{"formula": "trigonal Sb₂Te(0001) on monoclinic AlNbO₄(001)", "xc": "r²SCAN+rVV10", "remark": "this method failed a lab check: work of separation", "W_sep [J m⁻²]": 0.29}
{"formula": "hexagonal ZnS(10-10) [4H polytype] on tetragonal Bi₂O₂Se(101)", "xc": "r²SCAN+rVV10", "W_sep [J m⁻²]": 0.62, "minimum distance across the interface d_min [Å]": 2.42, "interface dipole (ID) [eV]": 0.99}
{"formula": "cubic Cu₃Au(111) on trigonal Ti₆O(0001)", "xc": "r²SCAN+rVV10", "W_sep [J m⁻²]": 4.01, "minimum distance across the interface d_min [Å]": 2.51, "interfacial contact potential [eV]": 0.47}
{"formula": "rhombohedral KPrO₂(10-14) on orthorhombic P₂O₅(100)", "xc": "r²SCAN+rVV10", "W_sep [J m⁻²]": 0.18, "minimum distance across the interface d_min [Å]": 2.63, "interface dipole (ID) [eV]": -0.14}
{"formula": "P31c Ge3N4(10-10) on P4mm PbTiO3(100)", "xc": "r²SCAN+rVV10", "W_sep [J m⁻²]": 1.96, "minimum distance across the interface d_min [Å]": 1.76, "interface dipole (ID) [eV]": 0.44}
{"formula": "fcc Pd(110) on orthorhombic Ca₂SnO₄(101)", "xc": "r²SCAN+rVV10", "remark": "this method failed a lab check: work of separation", "W_sep [J m⁻²]": 1.59}
{"formula": "cubic C(100) on orthorhombic RuGa₂(010)", "xc": "r²SCAN+rVV10", "W_sep [J m⁻²]": 3.15, "minimum distance across the interface d_min [Å]": 2.01, "interface dipole (ID) [eV]": 0.80}
{"formula": "cubic YPt₃(110) on ferroelectric orthorhombic ZrO₂(110)", "xc": "r²SCAN+rVV10", "remark": "this method failed a lab check: work of separation", "W_sep [J m⁻²]": 1.91}
{"formula": "Fm-3m MgO(100) on P-4m2 InGaP2(100) [zincblende (110)]", "xc": "r²SCAN+rVV10", "W_sep [J m⁻²]": 0.42, "minimum distance across the interface d_min [Å]": 2.31, "interface dipole (ID) [eV]": -1.13}
{"formula": "K(110) bonded to ZnF₂(110) (rutile type)", "xc": "r²SCAN+rVV10", "remark": "this method failed its lab check", "W_sep [J m⁻²]": 0.80, "metal–substrate work of adhesion W_a (not exceeding 2σ_metal) [J m⁻²]": 0.26, "θ_c [deg]": 0}
{"formula": "Fm-3m ZrN(100) on I41/amd HfSiO4(110)", "xc": "r²SCAN+rVV10", "remark": "this method failed a lab check: work of separation", "W_sep [J m⁻²]": 1.12}
{"formula": "Pm-3m VRh3(110) on C2/c Ta6S(10-1)", "xc": "r²SCAN+rVV10", "W_sep [J m⁻²]": 4.79, "minimum distance across the interface d_min [Å]": 2.29, "interfacial contact potential [eV]": 0.42}
{"formula": "α-BiNbO₄(110) on orthorhombic AlTaO₄(010)", "xc": "r²SCAN+rVV10", "W_sep [J m⁻²]": 1.74, "minimum distance across the interface d_min [Å]": 1.78, "interface dipole (ID) [eV]": 0.04}
{"formula": "P6/mmm LaZn5(0001) on P63/mmc Ti2AlC(0001)", "xc": "r²SCAN+rVV10", "W_sep [J m⁻²]": 4.23, "minimum distance across the interface d_min [Å]": 2.70, "interfacial contact potential [eV]": -0.01}
{"formula": "cubic BaMoO₃(110) on tetragonal InGaP₂(100) [zincblende (110)]", "xc": "r²SCAN+rVV10", "remark": "this method failed a lab check: work of separation", "W_sep [J m⁻²]": 1.42}
{"formula": "NiAl(110) bonded to Mo₂N(101) (anti-anatase type)", "xc": "r²SCAN+rVV10", "remark": "this method failed its lab check", "W_sep [J m⁻²]": 3.09, "metal–substrate work of adhesion W_a (not exceeding 2σ_metal) [J m⁻²]": 3.09, "θ_c [deg]": 57}
{"formula": "rhombohedral InGaZnO₄(11-20) on orthorhombic SiSe₂(110)", "xc": "r²SCAN+rVV10", "W_sep [J m⁻²]": 0.31, "minimum distance across the interface d_min [Å]": 2.90, "interface dipole (ID) [eV]": 0.47}
{"formula": "I4/mmm Ba2SnO4(001) on F-43m ScPtSb(100)", "xc": "r²SCAN+rVV10", "W_sep [J m⁻²]": 0.63, "minimum distance across the interface d_min [Å]": 2.10, "interface dipole (ID) [eV]": -1.63}
{"formula": "P6/mmm LaZn5(10-10) on Fm-3m Co2FeAl(110)", "xc": "r²SCAN+rVV10", "W_sep [J m⁻²]": 3.32, "minimum distance across the interface d_min [Å]": 2.38, "interfacial contact potential [eV]": -0.56}
{"formula": "cubic Laves phase YPt₂(100) on cubic K₂O(111)", "xc": "r²SCAN+rVV10", "remark": "this method failed a lab check: work of separation", "W_sep [J m⁻²]": 1.56}
{"formula": "Fm-3m Pd(100) on Fm-3m NiO(100)", "xc": "r²SCAN+rVV10", "remark": "this method failed a lab check: work of separation", "W_sep [J m⁻²]": 1.82}
{"formula": "cubic NiAl(110) on hexagonal YCu₅(10-10)", "xc": "r²SCAN+rVV10", "W_sep [J m⁻²]": 2.79, "minimum distance across the interface d_min [Å]": 2.39, "interfacial contact potential [eV]": 1.51}
{"formula": "cubic Mo₃Ge(100) on tetragonal Ta₄N₅(001)", "xc": "r²SCAN+rVV10", "W_sep [J m⁻²]": 3.33, "minimum distance across the interface d_min [Å]": 2.09, "interfacial contact potential [eV]": 1.24}
{"formula": "cubic RuAl(111) on trigonal CaZn₂P₂(0001)", "xc": "r²SCAN+rVV10", "remark": "this method failed a lab check: work of separation", "W_sep [J m⁻²]": 3.41}
{"formula": "orthorhombic Co₂Si(101) on β-YSF(0001)", "xc": "r²SCAN+rVV10", "remark": "this method failed a lab check: work of separation", "W_sep [J m⁻²]": 0.68}
{"formula": "hexagonal TaSi₂(0001) on trigonal PtSe₂(0001)", "xc": "r²SCAN+rVV10", "W_sep [J m⁻²]": 1.21, "minimum distance across the interface d_min [Å]": 2.38, "interfacial contact potential [eV]": -0.56}
{"formula": "fcc Pt(100) on monoclinic Al₂O₃(100)", "xc": "r²SCAN+rVV10", "remark": "this method failed a lab check: work of separation", "W_sep [J m⁻²]": 0.84}
{"formula": "Pt(111) on Zr-ended SrZrO3(101) (orthorhombic perovskite structure)", "xc": "r²SCAN+rVV10", "remark": "this method failed a lab check: a work of adhesion's change between two substrates", "W_sep [J m⁻²]": 1.45, "metal–substrate work of adhesion W_a (not exceeding 2σ_metal) [J m⁻²]": 1.45, "θ_c [deg]": 108}
{"formula": "cubic CoAl(110) on cubic GaAs(110)", "xc": "r²SCAN+rVV10", "remark": "this method failed a lab check: work of separation", "W_sep [J m⁻²]": 1.94}
{"formula": "tetragonal MoO₂(100) on TiSi2-type RuAl₂(101)", "xc": "r²SCAN+rVV10", "remark": "this method failed a lab check: work of separation", "W_sep [J m⁻²]": 2.17}
{"formula": "Fm-3m VN(100) on Pm-3m YPd3(100)", "xc": "r²SCAN+rVV10", "W_sep [J m⁻²]": 2.45, "minimum distance across the interface d_min [Å]": 2.12, "interfacial contact potential [eV]": -0.98}
{"formula": "C49 ZrSi₂(001) on emplectite BiCuS₂(100)", "xc": "r²SCAN+rVV10", "remark": "this method failed a lab check: work of separation", "W_sep [J m⁻²]": 1.29}